{"formula": "rhombohedral MgSc2Se(11-20) slab", "sg": "R-3m", "case": "5.4 Å film", "xc": "DFT-r2SCAN", "mean distance to the nearest neighbour [Å]": 2.701, "distance between the film's outermost nuclei [Å]": 4.440, "shortest distance between two atoms [Å]": 2.608}
{"formula": "tetragonal CrCo5Ga4(1 1 0) slab", "sg": "P4/mmm", "case": "4.0 Å film", "xc": "DFT-PBEsol", "mean distance to the nearest neighbour [Å]": 2.392, "distance between the film's outermost nuclei [Å]": 2.695, "shortest distance between two atoms [Å]": 2.246}
{"formula": "ScAgGa", "sg": "Immm", "case": "(100) surface, 4.5 Å film", "xc": "DFT-r2SCAN", "mean distance to the nearest neighbour [Å]": 2.800, "distance between the film's outermost nuclei [Å]": 2.662, "shortest distance between two atoms [Å]": 2.760}
{"formula": "orthorhombic CaPd2Sn(1 0 0) slab", "sg": "Pmmn", "case": "11.4 Å film", "xc": "DFT-r2SCAN", "mean distance to the nearest neighbour [Å]": 2.753, "distance between the film's outermost nuclei [Å]": 8.986, "shortest distance between two atoms [Å]": 2.643}
{"formula": "rhombohedral CdSn2As2(11-20) slab", "sg": "R-3m", "case": "6.1 Å film", "xc": "DFT-r2SCAN", "mean distance to the nearest neighbour [Å]": 2.688, "distance between the film's outermost nuclei [Å]": 3.934, "shortest distance between two atoms [Å]": 2.665}
{"formula": "tetragonal ScPd7Ga2(1 0 0) slab", "sg": "I4/mmm", "case": "8.0 Å film", "xc": "DFT-r2SCAN", "mean distance to the nearest neighbour [Å]": 2.544, "distance between the film's outermost nuclei [Å]": 6.164, "shortest distance between two atoms [Å]": 2.479}
{"formula": "orthorhombic CuPtSb(0 1 0) slab", "sg": "Cmce", "case": "12.0 Å film", "xc": "DFT-r2SCAN", "mean distance to the nearest neighbour [Å]": 2.625, "distance between the film's outermost nuclei [Å]": 10.21, "shortest distance between two atoms [Å]": 2.576}
{"formula": "monoclinic ordered Hg0.5Zn0.5S(0 1 0) slab", "sg": "Cm", "case": "5.9 Å film", "xc": "DFT-HSE06", "mean distance to the nearest neighbour [Å]": 2.348, "distance between the film's outermost nuclei [Å]": 4.379, "shortest distance between two atoms [Å]": 2.264}
{"formula": "tetragonal BaRuIrGe2(1 0 0) slab", "sg": "I-4m2", "case": "17.1 Å film", "xc": "DFT-r2SCAN", "mean distance to the nearest neighbour [Å]": 2.604, "distance between the film's outermost nuclei [Å]": 15.46, "shortest distance between two atoms [Å]": 2.326}
{"formula": "trigonal BaSc2S3(11-20) slab", "sg": "P-3m1", "case": "9.5 Å film", "xc": "DFT-r2SCAN", "mean distance to the nearest neighbour [Å]": 2.626, "distance between the film's outermost nuclei [Å]": 8.337, "shortest distance between two atoms [Å]": 2.436}
{"formula": "orthorhombic ordered Cs0.5Rb0.5PbBi(0 1 0) slab", "sg": "Imm2", "case": "14.0 Å film", "xc": "DFT-HSE06", "mean distance to the nearest neighbour [Å]": 3.391, "distance between the film's outermost nuclei [Å]": 13.76, "shortest distance between two atoms [Å]": 3.029}
{"formula": "tetragonal RuSn2(1 0 0) slab", "sg": "I4/mcm", "case": "6.4 Å film", "xc": "DFT-r2SCAN", "mean distance to the nearest neighbour [Å]": 2.646, "distance between the film's outermost nuclei [Å]": 4.512, "shortest distance between two atoms [Å]": 2.630}
{"formula": "BaPdAlSi2", "sg": "I-4m2", "case": "(100) surface, 8.6 Å film", "xc": "DFT-r2SCAN", "mean distance to the nearest neighbour [Å]": 2.664, "distance between the film's outermost nuclei [Å]": 7.108, "shortest distance between two atoms [Å]": 2.413}
{"formula": "monoclinic CdSn5O6", "sg": "Pm", "case": "atomically thin sheet, 2 layers", "xc": "r²SCAN+D3(BJ)", "mean distance to the nearest neighbour [Å]": 2.163, "height between the outermost atoms [Å]": 7.122, "mean spacing of the layers [Å]": 4.765}
{"formula": "tetragonal VPt7(1 0 0) slab", "sg": "I4/mmm", "case": "3.9 Å film", "xc": "DFT-r2SCAN", "mean distance to the nearest neighbour [Å]": 2.609, "distance between the film's outermost nuclei [Å]": 2.208, "shortest distance between two atoms [Å]": 2.515}
{"formula": "orthorhombic VCoAs(0 0 1) slab", "sg": "Pnma", "case": "3.4 Å film", "xc": "DFT-PBEsol", "mean distance to the nearest neighbour [Å]": 2.311, "distance between the film's outermost nuclei [Å]": 2.487, "shortest distance between two atoms [Å]": 2.275}